Simulation summary

- the second transition state in the aqueous cleavage of the Ge-O bond of Ge(OH)F2-OSiH3 (a cluster model of SiGe's oxide) by H2O2 (keeping its O-O bond), 3 further explicit waters, etchant at 1 mol/L, associative path; at this point: H transfer: ωB97M-V/SMD//B3LYP-D4 Wiberg bond index (WBI) for the Ge-O bond to the departing group 0.69, q_IAO(central Ge) 1.83 e, IAO-derived partial atomic charge on the O being displaced -0.96 e
- first transition state of Ge-O bond scission in Ge(OH)₃-OGe(OH)₃ (cluster model of GeO₂) by acid hydrolysis with H₃O⁺ in water, no further explicit waters, etchant at 1 mol/L, associative path; at this point: Ge-O forms and H transfer: ωB97M-V/SMD//B3LYP-D4 Wiberg bond index (WBI) for the Ge-O bond to the departing group 0.52, q_IAO(central Ge) 1.80 e, IAO-derived partial atomic charge on the O being displaced -0.75 e, Ge-O Wiberg bond order (forming bond) 0.17
- third transition state in the aqueous cleavage of the Ge-O bond of Ge(OGeH₃)₂(OH)-OGeH₃ (a cluster model of GeO₂) by acid hydrolysis with H₃O⁺, 3 further explicit waters, etchant at 1 mol/L, associative path; at this point: Ge-O breaks: ωB97M-V/SMD//B3LYP-D4 Wiberg bond index (WBI) for the Ge-O bond to the departing group 0.17, q_IAO(central Ge) 1.73 e, IAO-derived partial atomic charge on the O being displaced -0.81 e
- second intermediate in the aqueous cleavage of the Ge-O bond of Ge(OH)F2-OSiH3 (a cluster model of SiGe's oxide) by water, 3 further explicit waters, in pure water, associative path; at this point: adduct: ωB97M-V/SMD//B3LYP-D4 Wiberg bond index (WBI) for the Ge-O bond to the departing group 0.61, q_IAO(central Ge) 1.78 e, IAO-derived partial atomic charge on the O being displaced -0.98 e
- transition state 1 of the Ge(OH)₃-OGe(OH)₃ + HF₂⁻ reaction in water (Ge–O scission, cluster model of GeO₂), 1 further explicit water, etchant at 1 mol/L, associative path; at this point: Ge-F forms: ωB97M-V/SMD//B3LYP-D4 Wiberg bond index (WBI) for the Ge-O bond to the departing group 0.72, q_IAO(central Ge) 1.76 e, IAO-derived partial atomic charge on the O being displaced -0.94 e, Ge-F Wiberg bond order (forming bond) 0.16
- first transition state in the aqueous cleavage of the Ge-O bond of GeF3-OSi(OH)3 (a cluster model of a silicate of Ge) by water, 3 further explicit waters, in pure water, associative path; at this point: Ge-O forms: ωB97M-V/SMD//B3LYP-D4 Wiberg bond index (WBI) for the Ge-O bond to the departing group 0.85, q_IAO(central Ge) 2.00 e, IAO-derived partial atomic charge on the O being displaced -0.96 e
- third intermediate in the aqueous cleavage of the Ge-O bond of Ge(OH)F2-OSiH3 (a cluster model of SiGe's oxide) by HCl, 3 further explicit waters, etchant at 1 mol/L, its parts already together, associative path; at this point: adduct: ωB97M-V/SMD//B3LYP-D4 Wiberg bond index (WBI) for the Ge-O bond to the departing group 0.36, q_IAO(central Ge) 1.65 e, IAO-derived partial atomic charge on the O being displaced -0.82 e, WBI of the newly formed Ge–Cl bond 0.69
- the second intermediate in the aqueous cleavage of the Ge-O bond of GeF3-OSiH3 (a cluster model of SiGe's oxide) by acid hydrolysis with H3O⁺, 3 further explicit waters, etchant at 1 mol/L, associative path; at this point: adduct: ωB97M-V/SMD//B3LYP-D4 Wiberg bond index (WBI) for the Ge-O bond to the departing group 0.59, q_IAO(central Ge) 1.84 e, IAO-derived partial atomic charge on the O being displaced -0.94 e
- second transition state for Ge–O bond cleavage in Ge(OGeH₃)₂(OH)-OGeH₃ (GeO₂ cluster model) by HCl in aqueous solution, 3 further explicit waters, etchant at 1 mol/L, its parts already together, associative path; at this point: Ge-O breaks: ωB97M-V/SMD//B3LYP-D4 Wiberg bond index (WBI) for the Ge-O bond to the departing group 0.13, q_IAO(central Ge) 1.58 e, IAO-derived partial atomic charge on the O being displaced -0.84 e
- the second transition state in the aqueous cleavage of the Ge-O bond of Ge(OH)3-OSiH3 (a cluster model of SiGe's oxide) by HF2⁻, 2 further explicit waters, etchant at 1 mol/L, associative path; at this point: Ge-O breaks and H transfer: ωB97M-V/SMD//B3LYP-D4 Wiberg bond index (WBI) for the Ge-O bond to the departing group 0.19, q_IAO(central Ge) 1.80 e, IAO-derived partial atomic charge on the O being displaced -0.90 e
- second transition state of water-phase Ge-O scission in the Ge silicate model GeF₃-OSi(OH)₃ by HF, 3 further explicit waters, etchant at 1 mol/L, associative path; at this point: Ge-F forms and H transfer: ωB97M-V/SMD//B3LYP-D4 Wiberg bond index (WBI) for the Ge-O bond to the departing group 0.71, q_IAO(central Ge) 1.90 e, IAO-derived partial atomic charge on the O being displaced -0.98 e, Ge-F Wiberg bond order (forming bond) 0.04